* RaIrNiSe6 (P-6m2, #187): DFT (PBEsol) formation enthalpy -0.45 eV/atom